monoclinic RaLu2F8 (space group C2/m) by r2SCAN => theoretical direct-gap volume deformation potential aV -1.68 eV, B 95.0 GPa